Computed values

Compound & System & Theory & Remark & Binding energy (positive if bound) relative to interstitial H 5.6 Å into the amorphous HfO2 (Fermi level at the CBM of monolayer WS2) [eV] \\
\hline
O vacancy with added H near the interface of amorphous HfO2 on monolayer WS2 & d_int = 1.1 Å (in a-HfO2, from interface #1) & HSE06+D3(BJ) & one site in one model; the defect moves or rebonds away from this site; a lower structure may be missing; not checked against measurements & -0.01 \\